Calculated properties

- tetragonal MgPbHg2S4 [I-42m]: DFT (r2SCAN) (remark: without LO-TO splitting) maximum zone-center phonon frequency (no LO-TO splitting) 328 cm^-1
- orthorhombic Au4CuAl [Cmmm]: DFT (PBEsol) enthalpy of formation -0.22 eV atom⁻¹
- orthorhombic GaCl [Cmcm], uniaxial strain ∥ [001]: -0.8%: rVV10 a 3.771 Å, unit-cell parameter c 4.746 Å, crystallographic density D_x 3.382 g/cc, mean nearest-neighbour distance 2.459 Å, shortest Cl nearest-neighbour distance 2.459 Å, first-shell Cl bond distance (max.) 2.459 Å
- rhombohedral LiCdN [R3m]: PET-OMat-S (machine-learned potential) C44 11.67 GPa, Hill-averaged Poisson ratio 0.299, longitudinal sound velocity v_l (polycrystalline) 3.284 km s⁻¹, transverse elastic wave velocity in the polycrystal 1.758 km s⁻¹, elastic Debye temperature θ_D 236.1 K
- tetragonal ordered MgGe0.5Si0.5N2 [I-4]: hybrid DFT (HSE06) calculated band-gap energy 4.78 eV
- tetragonal PtCu2Al [P4/mmm], with the lattice vectors of NiCu2Al: r2SCAN+rVV10 density of states within about 0.2 eV of the Fermi energy 0.352 states/eV per atom, average band velocity magnitude at E_F 6.903 10⁵ m/s
- cubic CaMg2La [Fm-3m]: DFT (PBEsol) density of states within about 0.2 eV of the Fermi energy 0.967 states/eV per atom, average band velocity magnitude at E_F 3.375 10⁵ m/s, G_H 19.69 GPa, polycrystalline Young's modulus (Hill) 49.05 GPa, C11 45.24 GPa, C12 25.58 GPa
- tetragonal ordered Mo2Si0.25Ge0.75 [P422]: AM05 density of states within about 0.4 eV of the Fermi energy 0.799 states/eV per atom